Within WC, ZrGeO4 (Cmmm) is found to have a mean electron effective mass of 0.36 electron masses.

Sc2PBr (P4/mmm) (at 4 GPa) was studied in DFT-PBE, where its calculated band gap equals 0.00 eV.